formula & symmetry & case & method & remark & result \\
\hline
ordered Hf$_{0.5}$Zr$_{0.5}$O$_2$ & No. 7 & W–Y complex (W$_\text{Hf}$–Y$_\text{Zr}$), atomically ordered alloy & hybrid DFT (HSE06) & some electrons of W_Hf–Y_Zr(-5) may be the host's own; some electrons of W_Hf(-4) may be the host's own & pair binding energy for (W$_\text{Hf}$–Y$_\text{Zr}$)$^{5-}$ from W$_\text{Hf}^{4-}$ + Y$_\text{Zr}^{-}$ (positive means attraction) -0.35 eV \\
2H-S$_2$W & - & Cl–vacancy complex (Cl$_\text{S}$–V$_\text{W}$) & hybrid DFT (HSE06) & - & pair binding energy for (Cl$_\text{S}$–V$_\text{W}$)$^{0}$ from Cl$_\text{S}^{+}$ + V$_\text{W}^{-}$ (positive means attraction) 1.87 eV; pair binding energy for (Cl$_\text{S}$–V$_\text{W}$)$^{-}$ from Cl$_\text{S}^{+}$ + V$_\text{W}^{2-}$ (positive means attraction) 2.36 eV; pair binding energy for (Cl$_\text{S}$–V$_\text{W}$)$^{2-}$ from Cl$_\text{S}^{0}$ + V$_\text{W}^{2-}$ (positive means attraction) 2.58 eV \\
sinoite (N$_2$OSi$_2$) & - & nitrogen–silicon divacancy (V$_\text{N}$–V$_\text{Si}$) & hybrid DFT (HSE06) & v_N–v_Si(-3) can rearrange into a lower defect; v_N–v_Si(-3) may not be converged; v_N–v_Si can rearrange into a lower defect; v_N can rearrange into a lower defect; v_Si(-4) may not be converged; v_Si can rearrange into a lower defect & pair binding energy for Fermi level at the conduction band minimum (positive means attraction) -0.31 eV \\
wurtzite GaN & P63mc & C on N's site next to Li on Ga's site & hybrid DFT (HSE06) & C_N–Li_Ga can rearrange into a lower defect & pair binding energy for (C$_\text{N}$–Li$_\text{Ga}$)$^{+}$ from C$_\text{N}^{+}$ + Li$_\text{Ga}^{0}$ (positive means attraction) 3.13 eV; pair binding energy for (C$_\text{N}$–Li$_\text{Ga}$)$^{2-}$ from C$_\text{N}^{-}$ + Li$_\text{Ga}^{-}$ (positive means attraction) 0.33 eV \\
4H-SiC & P63mc & As on Si's site next to interstitial H & hybrid DFT (HSE06) & - & pair binding energy for (As$_\text{Si}$–H$_\text{i}$)$^{2+}$ from As$_\text{Si}^{+}$ + H$_\text{i}^{+}$ (positive means attraction) -0.36 eV; pair binding energy for (As$_\text{Si}$–H$_\text{i}$)$^{0}$ from As$_\text{Si}^{+}$ + H$_\text{i}^{-}$ (positive means attraction) 0.43 eV \\
wurtzite BeO & - & B–vacancy complex (B$_\text{Be}$–V$_\text{O}$) & PBE0 & B_Be–v_O can rearrange into a lower defect & pair binding energy for (B$_\text{Be}$–V$_\text{O}$)$^{3+}$ from B$_\text{Be}^{+}$ + V$_\text{O}^{2+}$ (positive means attraction) -1.23 eV; pair binding energy for (B$_\text{Be}$–V$_\text{O}$)$^{+}$ from B$_\text{Be}^{+}$ + V$_\text{O}^{0}$ (positive means attraction) 0.11 eV; pair binding energy for (B$_\text{Be}$–V$_\text{O}$)$^{-}$ from B$_\text{Be}^{-}$ + V$_\text{O}^{0}$ (positive means attraction) 1.41 eV \\
β-N$_4$Si$_3$ & - & O–H complex (O$_\text{N}$–H$_\text{i}$) & PBE0 & - & pair binding energy for (O$_\text{N}$–H$_\text{i}$)$^{2+}$ from O$_\text{N}^{+}$ + H$_\text{i}^{+}$ (positive means attraction) -0.86 eV \\
zinc blende Si$_{0.5}$Ge$_{0.5}$ & - & P–vacancy complex (P$_\text{Ge}$–V$_\text{Ge}$), atomically ordered alloy & hybrid DFT (HSE06) & P_Ge–v_Ge(-1) can rearrange into a lower defect; the host may rearrange around P_Ge–v_Ge(-1); P_Ge–v_Ge can rearrange into a lower defect; v_Ge(-3) can rearrange into a lower defect & pair binding energy for Fermi level at the conduction band minimum (positive means attraction) 1.06 eV \\
diamond cubic Si & Fd-3m & Bi on Si's site next to interstitial Cl & DFT (r2SCAN) & Bi_Si–Cl_i(+2) is lower with its parts further apart & pair binding energy for (Bi$_\text{Si}$–Cl$_\text{i}$)$^{2+}$ from Bi$_\text{Si}^{+}$ + Cl$_\text{i}^{+}$ (positive means attraction) -0.44 eV \\
InGaZnO4 & P2/m & Sn on In's site next to interstitial F, an ordered alloy & DFT (r2SCAN) & Sn_In–F_i(+1) is lower with its parts further apart; the host may rearrange around Sn_In–F_i(+1); Sn_In–F_i can rearrange into a lower defect; F_i can rearrange into a lower defect & pair binding energy for (Sn$_\text{In}$–F$_\text{i}$)$^{+}$ from Sn$_\text{In}^{+}$ + F$_\text{i}^{0}$ (positive means attraction) -0.03 eV \\
β-Ga$_2$O$_3$ & - & Zn–Zn complex (Zn$_\text{Ga}$–Zn$_\text{Ga}$) & PBE0 & the host may rearrange around Zn_Ga–Zn_Ga(+1) & pair binding energy for (Zn$_\text{Ga}$–Zn$_\text{Ga}$)$^{+}$ from Zn$_\text{Ga}^{0}$ + Zn$_\text{Ga}^{+}$ (positive means attraction) 1.03 eV \\
cubic In$_2$O$_3$ & - & Zn–vacancy complex (Zn$_\text{In}$–V$_\text{O}$) & PBE0 & - & pair binding energy for (Zn$_\text{In}$–V$_\text{O}$)$^{+}$ from Zn$_\text{In}^{-}$ + V$_\text{O}^{2+}$ (positive means attraction) 1.36 eV \\
monoclinic O$_2$Zr & - & C–F complex (C$_\text{O}$–F$_\text{O}$) & PBE0 & - & pair binding energy for (C$_\text{O}$–F$_\text{O}$)$^{-}$ from C$_\text{O}^{2-}$ + F$_\text{O}^{+}$ (positive means attraction) 0.62 eV \\
2H-MoS$_2$ & - & Se–H complex (Se$_\text{S}$–H$_\text{i}$) & DFT (r2SCAN) & - & pair binding energy for (Se$_\text{S}$–H$_\text{i}$)$^{+}$ from Se$_\text{S}^{0}$ + H$_\text{i}^{+}$ (positive means attraction) 0.06 eV; pair binding energy for (Se$_\text{S}$–H$_\text{i}$)$^{0}$ from Se$_\text{S}^{0}$ + H$_\text{i}^{0}$ (positive means attraction) 0.00 eV; pair binding energy for (Se$_\text{S}$–H$_\text{i}$)$^{-}$ from Se$_\text{S}^{0}$ + H$_\text{i}^{-}$ (positive means attraction) 0.03 eV \\
zinc blende AsGa & No. 216 & O–vacancy complex (O$_\text{As}$–V$_\text{As}$) & hybrid DFT (HSE06) & O_As–v_As(-2) can rearrange into a lower defect; the host may rearrange around O_As–v_As(-2); O_As–v_As can rearrange into a lower defect; the host may rearrange around O_As(-1); v_As can rearrange into a lower defect & pair binding energy for Fermi level at the conduction band minimum (positive means attraction) 0.70 eV \\
ZrSiO4 & I41/amd & La on Zr's site next to N on O's site & hybrid DFT (HSE06) & - & pair binding energy for Fermi level in the middle of the gap (positive means attraction) -0.62 eV; pair binding energy for Fermi level at the host's own trapped electron's level (positive means attraction) -0.62 eV; pair binding energy for neutral pair from neutral constituents (positive means attraction) 1.38 eV \\